HSE06 hybrid DFT gives the neutral Hf$_\text{Rh}$ defect (site 1 of 2) in HfNbRh$_{6}$ (space group P4/mmm, tetragonal) (32-atom host supercell) a density of states within about 0.4 eV of the Fermi level of 0.448 states/eV per atom. r2SCAN meta-GGA gives Ba2Al4Si3Ge (space group P-4m2) a lattice constant a of 4.717 Å and a lattice constant c of 9.995 Å. r2SCAN meta-GGA predicts that the Ca$_\text{Sr}$ defect (12-fold site) in Sr$_{9}$In$_{3}$O$_{2}$ (space group P$\bar{3}$m1, trigonal) (1 out of 18) has a lattice constant a of 7.501 Å, a lattice constant c of 9.144 Å, a mean distance from the doped site to its 2 nearest neighbours of 2.395 Å and a change in volume per atom of -0.941 %. HSE12 gives TiTaAl (10$\bar{1}$0) (space group P6$_{3}$/mmc, hexagonal) (11.8 Å thick layer) a theoretical band gap of 0.00 eV.